Crystal	Symmetry	System	Method	Calculated energy gap [eV]
La2AgGa2	P4/mbm	(100) surface, 10.6 Å film	GGA-PBEsol	0.0
MgCd<sub>2</sub>SSe<sub>2</sub>	P3m1	(11-20) facet, 7.8 Å slab	HISS+SOC	2.7
Sc<sub>2</sub>AlN<sub>3</sub>	-	(100) surface slab, ~11 Å thick ({211} of the parent cubic lattice), outermost Sc replaced by In	r²SCAN	0.0
germanium	I4/mmm	-	r²SCAN	0.0
Mg<sub>4</sub>Co<sub>3</sub>IrSn<sub>4</sub>	I-42m	-	vdW-DF-cx+SOC	0.0
CuSn2GaO4	C2/m	(100) surface, 5.6 Å film	HISS	3.5
K<sub>2</sub>PtH<sub>4</sub>	P4<sub>2</sub>/mnm	(100) facet, 5.6 Å slab	HSE06	4.2
InTi4SiC2 (11-20)	P-6m2	4.6 Å film	HSE06	0.0
GeSi<sub>8</sub>C	R3m	(11-20) facet, 3.7 Å slab	GGA-PBEsol	0.6
Hf<sub>3</sub>SnS<sub>8</sub>	P2/m	-	HSE06+D3(BJ)	1.4
SrRhNiGa<sub>2</sub>	I-4m2	-	r²SCAN	0.0
Ca<sub>3</sub>MgCuSe<sub>5</sub>	Imm2	-	LDA	0.0